Calculated properties

According to DFT (PBEsol), TiAs2O6F2 (P-3m1, trigonal) (remark: doubtful) has a harmonic average of the effective mass of holes over crystal directions of 1.987 m0.